Calculated properties

PBEsol predicts that In4SiO8 (C2/m) (at 1.5 GPa) has a calculated band gap of 1.27 eV. PBEsol gives Ta3Si5 (P4/mmm) a density of states within about 0.2 eV of the Fermi level of 0.775 states/eV per atom.